First-principles data

optB86b-vdW run on SnGe3 (R3m), (11-20) surface, 8.3 Å film, hydrogen-capped (remark: doubtful: it includes the strain energy of another functional's geometry) finished: surface energy referenced to the bulk and molecular H2 = 0.537 J/m^2